Simulation summary

With DFT (r2SCAN), we obtain for In2Al4As3Bi3 [P3m1, No. 156] a volumetric mass density of 5.633 g cm⁻³, an average nearest-neighbor distance of 2.624 angstrom, a cell length a of 4.343 angstrom, a lattice parameter c of 21.46 angstrom and a mean Bi-site bond distance (CN = 4) of 2.739 angstrom.